First-principles data

We ran r2SCAN+rVV10 on the reaction AsH3(g) → AsH2* + H* (dissociative adsorption) at the two atoms of one dimer (bare As and bare As) on bare (001) face of GaAs with the β-type centered (4×4) reconstruction (central dimer of the block, 1.28 nm² surface cell) and found that its R(As-As) in the transition-state geometry, new bond is 2.96 Å, its d(H–As) at the TS (bond formed) is 1.55 Å, its R(As-H) in the transition-state geometry, bond broken is 2.37 Å and its lower bound on the size of the imaginary frequency along the reaction coordinate at the TS is 523 cm-1.